compound & symmetry & case & theory & result \\
\hline
tetragonal CoPt6Ni5 & P4/mmm & neutral V_Ni (site 2 of 3), 48-atom cell & PBEsol & density of states within about 0.4 eV of the Fermi level 1.425 states/eV per atom; spin polarisation near the Fermi level -39.08 %; net spin moment of the cell 29.91 μB; largest spin moment on one atom 1.987 μB \\
A15 Nb3Ge & Pm-3n & - & BLYP & density of states within about 0.4 eV of the Fermi level 1.118 states/eV per atom \\
monoclinic ZrTi4NbN6 & P2/m & neutral Nb_Ti (site 1 of 2), 24-atom cell & MS1 & density of states within about 0.4 eV of the Fermi level 0.418 states/eV per atom \\
tetragonal Pt2Ni & I41/amd & - & r²SCAN & density of states within about 0.4 eV of the Fermi level 1.125 states/eV per atom; spin polarisation near the Fermi level -49.20 %; largest spin moment on one atom 0.984 μB \\
orthorhombic Fe5Pt4Ni7 & Pmmm & - & MS-B86bl & density of states within about 0.4 eV of the Fermi level 0.686 states/eV per atom; spin polarisation near the Fermi level -52.70 %; largest spin moment on one atom 3.233 μB \\
orthorhombic ZrMoSi & Pnma & - & HSE03 & density of states within about 0.4 eV of the Fermi level 0.378 states/eV per atom \\
tetragonal ZrPt4Au4 & I4/mmm & - & PBEsol & density of states within about 0.4 eV of the Fermi level 0.350 states/eV per atom \\
L12 PdCu3 & Pm-3m & Mo substituting for Pd, 25% Mo & r²SCAN & density of states within about 0.4 eV of the Fermi level 0.594 states/eV per atom \\